Calculated properties

With DFT-HSE06, we obtain for a Na atom occupying a Hf lattice site (Na_Hf) in monoclinic HfO2 (space group P2_1/c) (charge -2, spin 1/2, about C1 symmetry, nucleus: O with 1 O at 2.15 Å and 4 Hf at 2.19 to 2.31 Å, 2.15 Å from the atom with the most spin) (remark: this charge is never the stable one) a ¹⁷O A_iso of -67.7 MHz, a ¹⁷O dipolar hyperfine coupling T (A∥ = a_iso + 2T) of -45.0 MHz, a ¹⁷O quadrupole coupling constant of -4.13 MHz, an asymmetry parameter η of 0.08, a net spin within the atom's Voronoi cell of 0.270 electrons and a s-projected spin magnetization within the atom's PAW sphere of 0.010 electrons.
Calculations on the Mg-N pair (Mg_Si–N_O) in α-quartz SiO2 (charge +2, spin 1/2, about C1 symmetry, nucleus: O with 1 N at 1.31 Å and 1 Si at 1.69 Å, 1.31 Å from the atom with the most spin) with PBEsol on HSE06 geometries yield a ¹⁷O A_iso of -48.0 MHz, a ¹⁷O dipolar hyperfine coupling T (A∥ = a_iso + 2T) of -25.0 MHz, a ¹⁷O quadrupole coupling constant of -10.9 MHz and a net spin within the atom's Voronoi cell of 0.145 electrons.
Calculations on a missing In atom (V_In) in InGaZnO4 (space group P2/m) (Ga and Zn ordered in rows, charge -2, spin 1/2, on the In site with 6 O at a mean 2.19 Å, about Cs symmetry, nucleus: O with 1 Zn at 2.02 Å and 2 In at 2.23 Å, with the most spin) with PBEsol on HSE06 geometries yield a ¹⁷O A_iso of -19.3 MHz, a ¹⁷O dipolar hyperfine coupling T (A∥ = a_iso + 2T) of -77.1 MHz, a ¹⁷O quadrupole coupling constant of -6.91 MHz and a net spin within the atom's Voronoi cell of 0.544 electrons.
Calculations on a vacancy of O in θ-Al2O3 (space group C2/m) (charge -1, spin 1/2, on the O site with 3 Al at a mean 1.79 Å, about Cs symmetry, nucleus: O with 4 Al at 1.88 to 1.98 Å, 4.4 Å from the atom with the most spin, mean of 2 alike) with r²SCAN on HSE06 geometries (remark: in a test radical the isotropic part was over 25% off the all-electron value) yield a ¹⁷O A_iso of -37.3 MHz and a ¹⁷O dipolar hyperfine coupling T (A∥ = a_iso + 2T) of -3.74 MHz.